DFT results

1. tetragonal niobium trialuminide in I4/mmm, cleavage along the (101) plane, D022 structure, cut between atomic planes 0.87 Å apart, with Al outermost on both sides: r²SCAN surface broken bond density D<sub>b</sub> 55.6 per nm², longitudinal modulus along the plane normal 272 GPa
2. Ru in Fm-3m, cleavage on the (311) plane, cut between atomic planes 1.14 Å apart: r²SCAN surface broken bond density D<sub>b</sub> 58.9 per nm², longitudinal modulus along the plane normal 582 GPa
3. cubic barium stannate in Pm-3m, cleavage along the (100) plane, cubic perovskite structure, cut between atomic planes 2.07 Å apart, with Ba and O outermost on one side and Sn and O on the other: r²SCAN surface broken bond density D<sub>b</sub> 29.3 per nm², longitudinal modulus along the plane normal 292 GPa